Simulation summary

| Compound | Symmetry | System | Method | Remark | Result | measured |
|---|---|---|---|---|---|---|
| rhombohedral Al₅CuSe₆S₂ | R3m, rhombohedral | - | PET-MAD-S 1.6 (machine-learned potential) | - | bulk modulus 81 GPa | - |
| triclinic Sc₂Si₄O₁₁ | P1̄, triclinic | at p = 3 GPa | DFT (LDA) | doubtful | hole mass (harmonic mean over directions) 3.323 m_e | - |
| cubic CO₂ | Fm3̄m, cubic | - | DFT-r2SCAN | - | density 3.296 g/cm³; mean distance to the nearest neighbour 1.931 Å; lattice constant a 4.460 Å; shortest distance from C to another atom 1.931 Å | CO2 (solid, Pa-3): density 1.56 g/cm³ (solid) |
| orthorhombic In₄AlPAs₄ | Imm2, orthorhombic | - | TPSS | - | theoretical smallest direct gap 0.269 eV | - |
| Co2Ni2CuAl5 | P2/m | - | SevenNet-l3i5 (machine-learned potential) | - | formation energy -0.59 eV per atom | - |
| triclinic Ca₂As₂O₇ | P1̄, triclinic | - | DFT (LDA) | doubtful | hole mass (harmonic mean over directions) 2.998 m_e | - |
| Mg2VPt5B2 | P4/mbm | - | DFT-PBE | - | magnetic moment 0.00 μB per atom | - |
| tetragonal Sc₅Sb₄S | I4/m, tetragonal | - | DFT-HSE06 | - | volume 23.7 Å³ per atom | - |